## non-crystalline In–Ga–Zn oxide with [In]:[Ga]:[Zn] = 1:3:6, O atom (bonded to 1 Ga and 2 Zn; 3.14 Å from the defect) at an O vacancy holding one H (charge +1; as H on metal; the missing O was bonded to 1 Ga and 3 Zn; nearest metals Zn at 1.6 Å, Ga at 2.3 Å, Zn at 2.5 Å, Ga at 3.0 Å and Zn at 3.2 Å)
DFT-r2SCAN results
remark: such values missed their lab check; a learned potential made the glass
¹⁷O quadrupole coupling C_Q (eQV_zz/h): -5.21 MHz
EFG asymmetry parameter η: 0.88